Task: estimate the ωB97M-V//ωB97X-D3(BJ) result for the gas-phase ion-pair formation e⁻ + MeNHNH2 → CH3NNH2⁺ + H⁻ + e⁻ (parent molecule: methylhydrazine) (remark: not checked against measurements).
Answer: thermodynamic energy threshold E_thr at 0 K 9.51 eV

Q: What does B2GP-PLYP-D3(BJ)//ωB97X-D3(BJ) give for the gas-phase ion-pair formation e⁻ + Zn(OH)(iPr-amd) → Zn(iPr-amd)⁺ + OH⁻ + e⁻ (iPr-amd: N,N'-diisopropylacetamidinato) (remark: not checked against measurements)?
A: The thermodynamic energy threshold E_thr at 0 K is 8.86 eV.

Q: What does r2SCAN ΔSCF on r2SCAN+rVV10 geometries give for an F atom (in C5HF6O2; bonded to C; one of 6 alike) of reacted hexafluoroacetylacetone (enol) (split into C5HF6O2 (on Hf) and H (on O)) on non-crystalline HfO2 carrying 6.7 OH per nm² of surface (coverage = 0.84/nm2) (remark: not checked against measurements; one small patch, and a learned potential made the glass; other products may be lower)?
A: The ΔEB(F 1s) vs. Hhfac(g) (F bound to C, 1.34 Å from its heavy neighbor) is -1.90 eV, the initial-state part of the F 1s shift (relative to F bonded to C in gaseous Hhfac, 1.34 Å from its heavy neighbour) is -0.83 eV and the final-state (screening) part of the F 1s shift (relative to F bonded to C in gaseous Hhfac, 1.34 Å from its heavy neighbour) is -1.07 eV.

Q: What does r2SCAN+rVV10 give for SiH(NMe2)3 adsorbed on bare α-quartz SiO2(0001), closed by siloxane bridges (intact molecule, surface coverage 0.70 nm^-2)?
A: The Q_Bader(adsorbate), net is 0.02 e and the adsorption-induced change in vacuum level, ΔE_vac is 0.11 eV.

Task: estimate the RPA@r2SCAN on r2SCAN+rVV10 geometries result for the (100) 180° domain wall in orthorhombic Pca21 Hf0.5Zr0.5O2 (with the tetragonal pattern kept and the polar layers in register, cations ordered in planes that alternate along c) (remark: not checked against measurements; the cell's two walls differ; in a short cell, with convergence untested).
Answer: domain wall formation energy per unit area 236 mJ/m² and energy barrier for collective wall migration by one step (O remains in its cation tetrahedron) 97.0 mJ/m²

Q: What does ωB97M-V//r2SCAN+rVV10 give for the reaction NH2* + H* → NH3(g) (recombinative desorption) at two neighbouring top atoms (Ga-NH2 and Ga-H) on Al0.25Ga0.75N(0001) with co-adsorbed H on surrounding sites (θ_H = 0.75 ML, cell area 1.04 nm²) (remark: r2SCAN+rVV10 missed its lab check on barriers; one random arrangement of the alloy; the surface rearranged as it relaxed)?
A: The activation energy is 1.88 eV, the barrier for the back reaction of the adsorbed products is 0.71 eV and the overall activation energy, largest rise from any state to a later one, with desorption included is 3.15 eV.

Q: What does transition-state theory on optB88-vdW//r2SCAN+rVV10 give for MoF6 adsorbed on bare (0001) face of ruthenium (1.01 nm² slab cell, gas phase at 10 Pa) (remark: not checked against measurements)?
A: The log10 of the equilibrium fractional coverage of the molecular (non-dissociated) precursor state at 250 °C, ignoring its reactions is 0.0.

Q: What does r2SCAN+rVV10 give for Zn-W co-doped wurtzite AlN with 25% Zn and 8.33% W on the cation sites (fully relaxed, one Al32Zn12W4N48 SQS, lowest unconstrained polarization switching pathway found for 48 f.u.) (remark: not checked against measurements)?
A: The energy barrier to polarisation reversal, ΔEb is 87.9 meV per formula unit.

Q: What does rev-vdW-DF2 give for the decomposition of surface-bound SiHF3 to surface-bound SiHF2 and fluorine adatom on W(110) (remark: it probably has a faster way to split; the saddle is mainly another motion than the bond's breaking)?
A: The dTS(Si-F), breaking bond is 1.64 Å, the imaginary frequency of the transition state (magnitude, rigid slab) is 106 cm^-1, the net charge on the adsorbate at the saddle point (Bader partitioning) is -0.35 e and the ΔZPE‡ (forward) is -0.03 eV.

Q: What does PBEsol ΔSCF on r2SCAN+rVV10 geometries give for a Ta atom (bonded to H and 5 Cl) of intact adsorbed TaCl5 on Si(100)-(2×1), with one H on each dimer atom (coverage 0.85 per nm²) (remark: not checked against measurements; less sure, as electrons probably drifted into a level that the hole pulls down; less sure for a transition metal in a compound)?
A: The Ta 4f7/2 binding energy shift relative to Ta bonded to 5 Cl in gas-phase TaCl5 is -2.28 eV.

Q: What does RPBE on rescaled r2SCAN geometries give for a freestanding 1.24-nm-thick (111)-oriented thin film of Cu [Fm-3m, No. 225] (6 atomic planes, ordered array of 9 F adatoms per nm² on the upper surface, at 300 K, current flow in the [10-1] direction) (remark: not checked against measurements)?
A: The ballistic conductance per unit width for a Fermi level shift of -0.2 eV is 12.6 G₀/nm, the ballistic conductance per unit width for a Fermi level shift of -0.1 eV is 12.9 G₀/nm, the ballistic conductance per unit width for a Fermi level shift of +0.1 eV is 14.1 G₀/nm and the ballistic conductance per unit width for a Fermi level shift of +0.2 eV is 14.2 G₀/nm.

Task: estimate the r2SCAN+rVV10 result for the reaction SiH2(g) → SiH2* (addition to dangling bonds; the Si atom bridges the two sites) at two neighbouring top atoms (bare Si and bare Si) on 4H-polytype SiC(0001) otherwise covered by H (surface cell area 0.98 nm²).
Answer: newly formed Si–Si bond length in the product (shorter of two) 2.45 Å and Si–Si interatomic distance in the product geometry, longer of the two new bonds 2.45 Å

Task: estimate the CCSD(T)//ωB97X-D3(BJ) result for the gas-phase dissociative ionization e⁻ + CF2=CFCH=CH2 → CH2CHCFCF + F⁺ + 2 e⁻ (parent molecule: 1,1,2-trifluoro-1,3-butadiene).
Answer: thermodynamic energy threshold E_thr at 0 K 22.80 eV

Q: What does binary-encounter-Bethe (BEB) theory on Hartree-Fock orbitals with an ωB97M-V threshold give for gaseous Nb(NH2)2 (name: diamidoniobium) (remark: not checked against measurements; Hartree-Fock's electronic state may differ from DFT's)?
A: The total electron-impact ionization cross section at 50 eV is 10.6 Å², the total electron-impact ionization cross section at 70 eV is 11.0 Å², the total electron-impact ionization cross section at 100 eV is 10.6 Å², the total electron-impact ionization cross section at 200 eV is 8.34 Å², the total electron-impact ionization cross section at 500 eV is 4.89 Å² and the total electron-impact ionization cross section at 1000 eV is 2.97 Å².

Task: estimate the DD-RSH-CAM result for Bi on In's site in InAl7N8 [Cm] (an ordered alloy).
Answer: 0–0 transition energy for electron capture starting from charge state +2 2.63 eV, relaxation energy E_rel (electron capture, initial charge +2) 0.82 eV, ⟨ħω⟩ (e⁻ capture, initial q = +2) 87 meV, Huang–Rhys factor (lower bound) for electron capture in the +2 charge state 9.4, classical ΔEb for nonradiative electron capture at charge +2 1.01 eV and PL band maximum ħω_max for radiative capture of a CBM electron in charge state +2 1.82 eV

Q: What does LAK on r2SCAN geometries give for an O atom (bonded to 2 Ga and 1 Zn at 1.81 to 2.01 Å) in amorphous InGaZnO4 of low density (5.24 g/cm³) (defect-free, quenched sample 8) (remark: such values missed their lab check; a learned potential made the glass)?
A: The oxygen-17 quadrupolar coupling C_Q is 4.49 MHz.